First-principles data

Q: What does TPSS give for Nb1 O8 Zr3 in Pmm2?
A: The density of states within about 0.4 eV of the Fermi level is 0.333 states/eV per atom.

Task: estimate the r2SCAN result for AgPAsN in C2 (C2 order with 36% unlike pairs) (remark: doubtful: the cells may differ in a second way, such as a distortion that only some of them made, so their differences needn't come from the stated change).
Answer: density of states within about 0.4 eV of the Fermi level 0.198 states/eV per atom and energy relative to the I212121 order 64.25 meV/atom

Q: What does PBEsol give for Au1 Lu1 Pd3 in P1 (P1-type order, 39% pairs of dissimilar atoms)?
A: The density of states within about 0.4 eV of the Fermi level is 0.535 states/eV per atom and the energy relative to the Cm order is 6.978 meV/atom.

Task: estimate the r²SCAN+D3(BJ) result for S2 Se4 Te4 Zr5 in P3m1.
Answer: density of states within about 0.4 eV of the Fermi level 0.227 states/eV per atom

Task: estimate the r²SCAN+SOC result for Ir1 Rh8 Ru1 V2 in C2/m.
Answer: density of states within about 0.4 eV of the Fermi level 0.886 states/eV per atom

Task: estimate the HSE06 result for AgMnTiTe4 in Imma.
Answer: density of states within about 0.4 eV of the Fermi level 0.302 states/eV per atom and largest spin moment on one atom 4.206 μB

Task: estimate the MGGAC result for Fe6C3N2 in R-3m (at 6 GPa).
Answer: density of states within about 0.4 eV of the Fermi level 0.738 states/eV per atom

Task: estimate the optPBE-vdW result for Co2 Pd8 Pt1 in C2/m (cell parameters taken from Co2PtNi8).
Answer: density of states within about 0.4 eV of the Fermi level 1.044 states/eV per atom, spin polarisation near the Fermi level -22.11 % and largest spin moment on one atom 1.753 μB

Q: What does r2SCAN give for HT-TiPtGe in Pnma (remark: doubtful: the average over energy may be far from the value at the Fermi level itself, and can even change the other way)?
A: The density of states within about 0.4 eV of the Fermi level is 0.400 states/eV per atom.

Q: What does mTASK give for Cu3 In8 Ir1 in Pm-3m (P = 3 GPa) (remark: doubtful)?
A: The density of states within about 0.4 eV of the Fermi level is 0.357 states/eV per atom.

Q: What does PBEsol+SOC give for CrRh3 in Pm-3m (spins parallel)?
A: The density of states within about 0.4 eV of the Fermi level is 0.995 states/eV per atom, the largest spin moment on one atom is 1.722 μB and the largest orbital moment on one atom, in size is 0.020 μB.

Q: What does rVV10 give for NbTi2SnS8 in P3m1?
A: The density of states within about 0.4 eV of the Fermi level is 0.352 states/eV per atom, the shear modulus (Hill average) is 21.05 GPa, the Young's modulus (Hill average) is 53.94 GPa, the elastic constant C11 is 133.8 GPa, the elastic constant C12 is 32.81 GPa and the elastic constant C13 is 13.16 GPa.

Q: What does mTASK give for Mn1 Pd4 Pt1 in C2/m (under biaxial strain of +3% in the (001) plane)?
A: The density of states within about 0.4 eV of the Fermi level is 0.909 states/eV per atom and the largest spin moment on one atom is 4.449 μB.

Q: What does r2SCAN give for Rh6SnPb in Cm?
A: The density of states within about 0.4 eV of the Fermi level is 1.062 states/eV per atom and the energy relative to the Cmmm order is -2.231 meV/atom.

Q: What does LDA give for Mo2 Nb1 Se8 W1 in P3m1?
A: The density of states within about 0.4 eV of the Fermi level is 0.245 states/eV per atom.

Task: estimate the TM result for Bi1 In1 Sn1 in P-43m (cell parameters taken from AuSnBi) (remark: doubtful).
Answer: density of states within about 0.4 eV of the Fermi level 0.506 states/eV per atom